First-principles data

When a Ga atom (bonded to 4 O; 3.40 Å from the defect) at an O vacancy with one H 2.6 Å away (charge -1; as H on metal; the missing O was bonded to 1 In and 2 Ga; the metals nearest to the vacant site are Ga at 1.4 Å, In at 1.9 Å, Ga at 2.1 Å, Zn at 3.1 Å and Ga at 3.4 Å) in a-In–Ga–Zn–O with cation ratio In:Ga:Zn = 1:4:1 is calculated with r²SCAN (remark: not checked against measurements; a learned potential made the glass; metals trap two of the electrons, and in HSE06 such forms are almost never as stable as charge +1; without the cell's charged background, about 0.2 eV higher per unit of positive charge; with the core hole its sign may differ), the initial-state Ga 1s binding-energy shift (relative to its element's mean in the defect-free film) is -0.26 eV and the initial-state Ga 1s binding-energy shift (relative to the same atom without the defect) is -0.11 eV.
When EtOH adsorbed on hydroxylated monoclinic ZrO2(-111), with 2.3 terminal OH, 2.3 bridging OH and 2.3 H2O per nm² (intact molecule, surface coverage 0.75 nm^-2) is calculated with RPBE-D3//r²SCAN+rVV10 (remark: not checked against measurements), the adsorption energy (negative if bound) is -0.95 eV.
We ran ωB97M-V/SMD//B3LYP-D4 on the intermediate in the aqueous cleavage of the Si-H bond of Si(SiH3)3-H (a cluster model of silicon) by F⁻ (6 further explicit waters, etchant at 1 mol/L, associative path; at this point: adduct) and found that its Si-H Wiberg bond order (bond to the leaving group) is 0.90, its intrinsic atomic orbital charge on the central Si is 0.34 e, its intrinsic atomic orbital charge on the leaving H is -0.15 e and its Si-F Wiberg bond order (new bond) is 0.27.
When the etch step *OH + *OH → *O + H2O(g) (H2O forming from OH and a neighbouring OH; once the site has reacted with 2 HCl) on pristine α-Al<sub>2</sub>O<sub>3</sub>(1-102) (A<sub>cell</sub> = 1.22 nm²) is calculated with r²SCAN+rVV10 (remark: not checked against measurements; a better way to the gas may need less; the initial surface may have a lower form), the overall barrier (largest rise from any state to a later one, desorption included) is 4.06 eV.
When neutral aqueous hydrolysis of Ga(OH)<sub>2</sub>(H<sub>2</sub>O)–AsH<sub>2</sub> (a cluster mimicking GaAs) at the Ga–As bond (microsolvated by 3 additional waters, hydrolysis in pure water) is calculated with ωB97M-V/SMD//B3LYP-D4 (remark: this method missed its lab check; the metal has fewer neighbors than in many solids, so may react far more easily than its film; the metal may hold too few waters; ωB97M-V's barriers on metals are below measured ones), the gas-phase electronic part of the Gibbs energy barrier at 25 °C is 128.1 kJ/mol, the continuum solvation part of the Gibbs energy barrier at 25 °C is -38.0 kJ/mol, the zero-point part of the Gibbs energy barrier at 25 °C is -15.0 kJ/mol, the thermal enthalpy part of the Gibbs energy barrier at 25 °C is -1.6 kJ/mol and the entropic (-TΔS) part of the Gibbs energy barrier at 25 °C is 3.5 kJ/mol.
We ran HSE06 on r²SCAN+rVV10 geometries on 2H-MoSe2 (P63/mmc) with Cl on 2.08% of the Se sites (6.7×10²⁰ cm⁻³) (bulk layered crystal, periodic array of neutral dopants, at the undoped r2SCAN+rVV10 lattice, site symmetry 3m, no spin-orbit coupling) (remark: this method missed its lab check; another form is close in energy, and other methods may prefer it; the sampled k-points may miss some valleys) and found that its optical effective mass (undoped host with as many electrons in jellium) is 0.614 m_e and its unscreened plasma energy (undoped host with as many electrons in jellium) is 1.23 eV.
When an O atom (bonded to 1 In, 1 Ga and 1 Zn; 3.34 Å from the defect) at an O vacancy (charge +2; the missing O was bonded to 2 In, 1 Ga and 1 Zn; nearest metals In at 2.1 Å, Zn at 2.3 Å, Ga at 2.5 Å, In at 2.7 Å and In at 3.4 Å) in a-In–Ga–Zn–O with cation ratio In:Ga:Zn = 4:2:3 is calculated with HSE06 on r²SCAN geometries (remark: such values missed their lab check; a learned potential made the glass; the sign means little, as η is near 1), the quadrupole coupling C_Q of ¹⁷O is -5.49 MHz.
When an antiparallel (AP) bilayer with MgCl<sub>2</sub> above HfS<sub>2</sub> in the sliding transition from initial AbC AcB to final AbC BaC stacking (bottom-up stacking notation, uppercase anions, strained into a commensurate 1×1 cell) is calculated with r²SCAN+rVV10 (remark: not checked against measurements), the sliding barrier (out of AbC AcB stacking) is 13.95 meV per unit cell, the sliding barrier per area (out of AbC AcB stacking) is 1.228 meV/Å², the sliding barrier (out of AbC BaC stacking) is 7.74 meV per unit cell and the peak interlayer shear stress (out of AbC AcB stacking) is 275 MPa.